{"formula": "N₂H₄ adsorbed on CH₂CHCH₂-precovered Ru(0001) with 2.9 CH₂CHCH₂ per nm²", "case": "1.02 nm² cell", "xc": "optB88-vdW//rev-vdW-DF2", "remark": "the same calculation in rev-vdW-DF2 missed its lab check on clean surfaces", "adsorption energy E_ads (negative = bound) [eV]": -1.10, "ΔE_ads relative to the clean surface (positive = weaker adsorption) [eV]": 0.57}
{"formula": "N₂H₄ adsorbed on N(CH₃)₂-precovered Mo(110) with 4.5 N(CH₃)₂ per nm²", "case": "1.12 nm² cell", "xc": "optB88-vdW//rev-vdW-DF2", "remark": "the same calculation in rev-vdW-DF2 missed its lab check on clean surfaces; the layer rearranges into a higher form than its reference, and a lower one may exist", "adsorption energy E_ads (negative = bound) [eV]": -0.81, "ΔE_ads relative to the clean surface (positive = weaker adsorption) [eV]": 0.90}
{"formula": "RuO₄ on the rutile SnO₂(110) facet, hydroxylated with 4.7 terminal and 4.7 bridging OH per nm²", "case": "coverage 0.78 per nm², intact", "xc": "ωB97M-V//r2SCAN+rVV10", "remark": "not checked against measurements; depends on the slab's thickness", "adsorption energy (negative if bound) [eV]": -0.44}
{"formula": "O₃ on the fluorinated hexagonal La₂O₃(0001) surface (F coverage 15.0 per nm²)", "case": "coverage 0.83 per nm², intact", "xc": "ωB97M-V//r2SCAN+rVV10", "remark": "not checked against measurements; one of several forms of this termination; the surface is metastable, as it has a lower form; a bond of the surface opens", "adsorption energy (negative if bound) [eV]": -0.45}
{"formula": "SiH3(NMe2) adsorbed on Ge(100)-(2×1), with one SH and one H on each dimer, and every SH on the same side of the row", "case": "coverage 0.78 per nm², intact", "xc": "RPBE-D3//r2SCAN+rVV10", "remark": "not checked against measurements; at best metastable, as a reacted form is lower in r2SCAN+rVV10", "adsorption energy (negative if bound) [eV]": -0.38}
{"formula": "SiHCl3 adsorbed on Si-terminated tetragonal WSi2(112) precovered with 6.4 Br per nm²", "case": "1.24 nm² cell", "xc": "optB88-vdW//rev-vdW-DF2", "remark": "the same calculation in rev-vdW-DF2 missed its lab check on clean surfaces; the surface itself rearranges; the layer has a lower arrangement that the search missed", "adsorption energy E_ads (negative = bound) [eV]": -0.50, "ΔE_ads relative to the clean surface (positive = weaker adsorption) [eV]": 0.00}
{"formula": "AlI₃ adsorbed at 8.8 Cl nm⁻² precoverage on the Al-terminated γ-TiAl(110) surface", "case": "1.37 nm² cell", "xc": "RPBE//rev-vdW-DF2", "remark": "the same calculation in rev-vdW-DF2 missed its lab check on clean surfaces; the surface itself rearranges; the layer rearranges into a higher form than its reference, and a lower one may exist; the layer has a lower arrangement that the search missed; the search may have missed a lower arrangement of the layer; may include a further rebuilding of the surface; the layer is metastable", "adsorption energy E_ads (negative = bound) [eV]": -0.10}
{"formula": "enol Hhfac adsorbed on bare In₀.₅Ga₀.₅As(110)", "case": "coverage 0.69 per nm², intact", "xc": "RPBE-D3//r2SCAN+rVV10", "remark": "the same calculation in r2SCAN+rVV10 missed its lab check; the alloy is an ordered stand-in", "adsorption energy (negative if bound) [eV]": -0.51}